## pyrite-type ZnSe₂, As_{Se}, 1 in 16
SevenNet-l3i5+D3(BJ) (machine-learned potential) results
substitutional energy: 0.50 eV

## SnSi₃Ge₄ [P3m1], Bi_{Sn}, 1 in 4
r²SCAN results
remark: doubtful: it includes the strain energy of another functional's geometry
substitutional energy: 1.06 eV